{"compound": "InBiLaS4Cl", "space_group": "Cm", "method": "mBEEF", "remark": "doubtful: it includes the strain energy of another functional's geometry", "alloy formation enthalpy from the C2/m parent compounds Bi2InS4Cl and La2InS4Cl [meV per atom]": -18.43}